DFT results

| formula | case | theory | remark | result |
|---|---|---|---|---|
| gas-phase reaction TiCl(NMe2)3 → Ti(NMe2)3 + Cl | - | a collision-limit estimate on ωB97M(2)//PBE0-D3(BJ) | not checked against measurements | log10 of an upper bound on the high-pressure rate constant in s⁻¹ (200 °C) -36.8; log10 of an upper bound on the high-pressure rate constant in s⁻¹ (300 °C) -27.4; log10 of an upper bound on the high-pressure rate constant in s⁻¹ (400 °C) -20.8 |
| gas-phase reaction GeH3(NMe2) → GeH3 + NMe2 | - | a collision-limit estimate on CCSD(T)//PBE0-D3(BJ) | not checked against measurements | log10 of an upper bound on the high-pressure rate constant in s⁻¹ (200 °C) -14.6; log10 of an upper bound on the high-pressure rate constant in s⁻¹ (300 °C) -8.8; log10 of an upper bound on the high-pressure rate constant in s⁻¹ (400 °C) -4.8 |
| gas-phase reaction Al(OH) → Al + OH | - | a collision-limit estimate on ωB97M-V//PBE0-D3(BJ) | not checked against measurements | log10 of an upper bound on the high-pressure rate constant in s⁻¹ (200 °C) -45.0; log10 of an upper bound on the high-pressure rate constant in s⁻¹ (300 °C) -34.4; log10 of an upper bound on the high-pressure rate constant in s⁻¹ (400 °C) -26.9 |
| gas-phase reaction Cu(nacnac)(CNMe) → Cu(nacnac) + CNMe | CNMe: methyl isocyanide, nacnac: N,N'-dimethyl-2,4-pentanediiminato | a collision-limit estimate on CCSD(T)//PBE0-D3(BJ) | not checked against measurements | log10 of an upper bound on the high-pressure rate constant in s⁻¹ (200 °C) 1.8; log10 of an upper bound on the high-pressure rate constant in s⁻¹ (300 °C) 4.5; log10 of an upper bound on the high-pressure rate constant in s⁻¹ (400 °C) 6.4 |
| gas-phase reaction HfF → Hf + F | - | a collision-limit estimate on CCSD(T)//PBE0-D3(BJ) | not checked against measurements; spin-orbit coupling is treated only roughly | log10 of an upper bound on the high-pressure rate constant in s⁻¹ (200 °C) -57.4; log10 of an upper bound on the high-pressure rate constant in s⁻¹ (300 °C) -44.7; log10 of an upper bound on the high-pressure rate constant in s⁻¹ (400 °C) -35.8 |
| the gas-phase reaction Cu(iPrCp)2 → Cu(iPrCp) + iPrCp | - | a collision-limit estimate on PBE0-D3(BJ) | not checked against measurements; the functionals disagree widely | log10 of an upper bound on the high-pressure rate constant in s⁻¹ (200 °C) -3.3; log10 of an upper bound on the high-pressure rate constant in s⁻¹ (300 °C) 0.9; log10 of an upper bound on the high-pressure rate constant in s⁻¹ (400 °C) 3.9 |
| gas-phase reaction ZrCl(NH2)3 → Zr(NH2)3 + Cl | - | a collision-limit estimate on r2SCAN-D4//PBE0-D3(BJ) | not checked against measurements | log10 of an upper bound on the high-pressure rate constant in s⁻¹ (200 °C) -39.3; log10 of an upper bound on the high-pressure rate constant in s⁻¹ (300 °C) -29.6; log10 of an upper bound on the high-pressure rate constant in s⁻¹ (400 °C) -22.7 |
| gas-phase reaction [MoOF4]2 → 2 MoOF4 | - | a collision-limit estimate on r2SCAN-D4//PBE0-D3(BJ) | not checked against measurements | log10 of an upper bound on the high-pressure rate constant in s⁻¹ (200 °C) 12.4 |
| gas-phase reaction Cu(hfac)(thf) → Cu(hfac) + THF | hfac: hexafluoroacetylacetonato, thf: tetrahydrofuran | a collision-limit estimate on CCSD(T)//PBE0-D3(BJ) | not checked against measurements | log10 of an upper bound on the high-pressure rate constant in s⁻¹ (200 °C) 5.2; log10 of an upper bound on the high-pressure rate constant in s⁻¹ (300 °C) 7.5; log10 of an upper bound on the high-pressure rate constant in s⁻¹ (400 °C) 9.1 |
| gas-phase reaction MnEt(CO)5 → Mn(CO)5 + Et | - | a collision-limit estimate on CCSD(T)//PBE0-D3(BJ) | not checked against measurements; a large T1 diagnostic | log10 of an upper bound on the high-pressure rate constant in s⁻¹ (200 °C) -1.8; log10 of an upper bound on the high-pressure rate constant in s⁻¹ (300 °C) 1.9; log10 of an upper bound on the high-pressure rate constant in s⁻¹ (400 °C) 4.6 |
| gas-phase reaction [InH2F]2 → 2 InH2F | - | a collision-limit estimate on r2SCAN-D4//PBE0-D3(BJ) | not checked against measurements | log10 of an upper bound on the high-pressure rate constant in s⁻¹ (200 °C) -3.5; log10 of an upper bound on the high-pressure rate constant in s⁻¹ (300 °C) 0.2; log10 of an upper bound on the high-pressure rate constant in s⁻¹ (400 °C) 2.8 |
| gas-phase reaction SiF2Cl2 → SiF2Cl + Cl | - | a collision-limit estimate on r2SCAN-D4//PBE0-D3(BJ) | not checked against measurements | log10 of an upper bound on the high-pressure rate constant in s⁻¹ (200 °C) -34.2; log10 of an upper bound on the high-pressure rate constant in s⁻¹ (300 °C) -25.2; log10 of an upper bound on the high-pressure rate constant in s⁻¹ (400 °C) -18.9 |